compound, symmetry, system, theory, remark, O 1s core-level shift relative to the same site in the perfect crystal [eV], O 1s core-level binding energy shift relative to the average over O sites in the perfect crystal [eV], initial-state O 1s binding-energy shift with respect to the corresponding site in the pristine crystal [eV], final-state contribution to the O 1s core-level shift relative to the same site in the perfect crystal [eV]
InGaZnO4, "P2/m, No. 10", "complex of a Hf-on-In substitution and a Li-on-Zn substitution, Ga and Zn ordered in rows, charge 0, on the In site with 6 O at 2.17 to 2.23 Å, atom: O with 1 Li at 1.99 Å, 1 Hf at 2.03 Å and 2 In at 2.13 to 2.15 Å, 2.0 Å from the defect", r²SCAN ΔSCF, such values missed their lab check, -0.27, -0.50, -0.47, 0.20